First-principles data

Formula, System, Theory, Remark, Result
CHCC on the (111) surface of nickel, -, rev-vdW-DF2, -, net adsorbate charge (Bader partitioning of the electron density) -0.79 e; work function change upon adsorption at one adsorbate per 0.85 nm² -0.25 eV; highest-frequency harmonic mode of the adsorbate 3033 1/cm
Mo(CO)₆ adsorbed on Mo(110) with an O precoverage of 4.6 nm⁻², 1.75 nm² cell, rev-vdW-DF2, -, net adsorbate charge (Bader partitioning of the electron density) -2.67 e; work-function difference between the surface with and without the adsorbate 0.20 eV; highest-frequency harmonic mode of the adsorbate 2040 1/cm
SiF adsorbed on silicon-terminated C54-TiSi₂(111) after deposition of 8.8 at./nm² of silicon, 1.36 nm² cell, rev-vdW-DF2, -, net adsorbate charge (Bader partitioning of the electron density) -0.11 e; work-function difference between the surface with and without the adsorbate 0.02 eV; highest-frequency harmonic mode of the adsorbate 791 1/cm
adsorbed CH₂F₂ on bare Rh(111), "coverage 1.01 per nm², intact", r²SCAN+rVV10, -, Bader net charge on the adsorbed molecule or its fragments -0.04 e; ΔΦ_ads -0.59 eV
H2O2 adsorbed on bare rutile TiO2(110), "coverage 0.87 per nm², intact", r²SCAN+rVV10, -, Bader net charge on the adsorbed molecule or its fragments 0.04 e; E_vac(after adsorption) − E_vac(before adsorption) -0.41 eV
"SiF₄ on m-HfO₂(1̄11) bearing 2.3 singly coordinated OH, 2.3 bridging OH and 2.3 molecular H₂O per nm²", "coverage 0.76 per nm², intact", r²SCAN+rVV10, a bond of the surface opens, Bader net charge on the adsorbed molecule or its fragments -0.07 e; E_vac(after adsorption) − E_vac(before adsorption) 0.62 eV
MeSO3H adsorbed on amorphous Si3N4 with 4.3 NH2 and 4.3 NH per nm², "coverage 0.86 per nm², intact", r²SCAN+rVV10, "one small patch, and a learned potential made the glass; the surface is metastable, as it has a lower form; at best metastable, as a reacted form is lower in r2SCAN+rVV10", Bader net charge on the adsorbed molecule or its fragments -0.05 e; E_vac(after adsorption) − E_vac(before adsorption) 0.02 eV
Sc(C₂H₅)Br₂ adsorbed on the Al/Sc-terminated Al₃Sc(111) surface, -, rev-vdW-DF2, -, net adsorbate charge (Bader partitioning of the electron density) -0.49 e; work function change upon adsorption at one adsorbate per 1.16 nm² -0.08 eV; highest-frequency harmonic mode of the adsorbate 2997 1/cm
CoH adsorbed on the Al/Co-terminated CoAl(110) surface, -, rev-vdW-DF2, -, net adsorbate charge (Bader partitioning of the electron density) -0.64 e; work function change upon adsorption at one adsorbate per 0.91 nm² -0.32 eV; highest-frequency harmonic mode of the adsorbate 1590 1/cm
Cp adsorbed on Co(0001), -, rev-vdW-DF2, -, net adsorbate charge (Bader partitioning of the electron density) -0.46 e; work function change upon adsorption at one adsorbate per 0.85 nm² -0.98 eV; highest-frequency harmonic mode of the adsorbate 3083 1/cm
acac adsorbed on Ir(211), acac: acetylacetonate, rev-vdW-DF2, -, net adsorbate charge (Bader partitioning of the electron density) -0.50 e; work function change upon adsorption at one adsorbate per 1.09 nm² -1.09 eV; highest-frequency harmonic mode of the adsorbate 3059 1/cm
BCl₃ on the fluorinated (111) surface of bixbyite In₂O₃ carrying 3.4 bridging F atoms per nm², "coverage 0.56 per nm², intact", r²SCAN+rVV10, -, Bader net charge on the adsorbed molecule or its fragments 0.17 e; E_vac(after adsorption) − E_vac(before adsorption) 0.22 eV
CH3CCHC(CH2)O adsorbed on Al-terminated θ-CuAl2(001), -, rev-vdW-DF2, -, net adsorbate charge (Bader partitioning of the electron density) -2.99 e; work function change upon adsorption at one adsorbate per 1.46 nm² -0.14 eV; highest-frequency harmonic mode of the adsorbate 3064 1/cm
Ta(NH2)Cp2 adsorbed on N-terminated ε-TaN(10-11), -, rev-vdW-DF2, -, net adsorbate charge (Bader partitioning of the electron density) -0.57 e; work function change upon adsorption at one adsorbate per 1.96 nm² -0.67 eV; highest-frequency harmonic mode of the adsorbate 3441 1/cm
"H/RuAl(100) (adatom, Al-terminated surface, preadsorbed Ru at 22.3 nm⁻²)", 1.07 nm² cell, rev-vdW-DF2, the surface itself rearranges; the layer rearranges into a lower form than its reference; the layer is metastable, net adsorbate charge (Bader partitioning of the electron density) -0.26 e; work-function difference between the surface with and without the adsorbate -0.02 eV; highest-frequency harmonic mode of the adsorbate 1344 1/cm
"SiHMe3 adsorbed on 4H-SiC(0001), with one OH on each top Si atom", "coverage 1.02 per nm², intact", r²SCAN+rVV10, an idealized termination, Bader net charge on the adsorbed molecule or its fragments 0.01 e; E_vac(after adsorption) − E_vac(before adsorption) 0.25 eV
CoCp2 adsorbed on bare TiN(100), "coverage 0.86 per nm², intact", r²SCAN+rVV10, -, Bader net charge on the adsorbed molecule or its fragments -0.25 e; ΔΦ_ads 0.37 eV; size of the Hirshfeld-partitioned spin moment on the adsorbed species 1.28 μ_B
SiHBr2 adsorbed on Si-terminated HfSi(210) (axes b < c < a), -, rev-vdW-DF2, "some starts fell apart, so it may be short-lived", net adsorbate charge (Bader partitioning of the electron density) -0.75 e; work function change upon adsorption at one adsorbate per 1.07 nm² 0.24 eV; highest-frequency harmonic mode of the adsorbate 2050 1/cm
CH₃N(C)CH₂CH₂NCH adsorbed on the Al/Ni-terminated NiAl(110) surface, -, rev-vdW-DF2, -, net adsorbate charge (Bader partitioning of the electron density) -1.96 e; work function change upon adsorption at one adsorbate per 0.94 nm² -1.36 eV; highest-frequency harmonic mode of the adsorbate 3025 1/cm
Al(N(CH₃)₂)3Br on Al-terminated Al₃Ti(110), -, rev-vdW-DF2, -, net adsorbate charge (Bader partitioning of the electron density) -1.13 e; work function change upon adsorption at one adsorbate per 1.87 nm² -0.29 eV; highest-frequency harmonic mode of the adsorbate 3069 1/cm
"SiH2 adsorbed on Ru(0001), with a full layer of H in fcc hollows", "coverage 0.99 per nm², intact", r²SCAN+rVV10, a bond of the surface opens, Bader net charge on the adsorbed molecule or its fragments 0.75 e; ΔΦ_ads -0.20 eV
CH2CHCHCHCHCH adsorbed on Cu(111), -, rev-vdW-DF2, -, net adsorbate charge (Bader partitioning of the electron density) -0.59 e; work function change upon adsorption at one adsorbate per 0.9 nm² -0.97 eV; highest-frequency harmonic mode of the adsorbate 3130 1/cm
SiIN(C(CH3)(NCH3))(CH3) adsorbed on Sc/Si-terminated ScSi(010) (axes c < a < b), -, rev-vdW-DF2, "the program warned about an electronic state; some starts fell apart, so it may be short-lived", net adsorbate charge (Bader partitioning of the electron density) -1.68 e; work function change upon adsorption at one adsorbate per 1.16 nm² 0.42 eV; highest-frequency harmonic mode of the adsorbate 3001 1/cm
MeSO3H adsorbed on amorphous SiO2 with 4.1 OH per nm², "coverage 0.69 per nm², intact", r²SCAN+rVV10, "distant slab atoms move, so it may depend on the cell's size; one small patch, and a learned potential made the glass; the surface is metastable, as it has a lower form", Bader net charge on the adsorbed molecule or its fragments -0.02 e; E_vac(after adsorption) − E_vac(before adsorption) 0.32 eV